First-principles data

stack of α-In2Se3 (fourfold side up), α-In2Se3 (fourfold side down) and α-In2Se3 (fourfold side down) (bottom to top) in AcBbA CaAbC BcCaB stacking, stacking notation starts at the bottom, capitals mark anions
functional: LDA
remark: not checked against measurements; rough, as the gap is nearly or fully closed
electrostatic potential step (vacuum above minus below): -672.6 mV
out-of-plane 2D polarization (positive upward): -5.955 pC/m

PtSSe-on-PtSe₂ bilayer, AbC BcA stacked, with the PtSSe layer ordered S-Pt-Se upward, stacking written from the bottom layer up, anion sites capitalized, lattice mismatch fully accommodated by strain
functional: optB86b-vdW
remark: not checked against measurements
electrostatic potential step (vacuum above minus below): 499.2 mV
interlayer shear mode of rigid layers: 11.8 cm-1
interlayer breathing mode of rigid layers: 28.0 cm-1